First-principles data

Cr2Hf2C3 (C2/m) was studied in PBEsol+DMFT, where its computed electronic band gap equals 0.0 eV.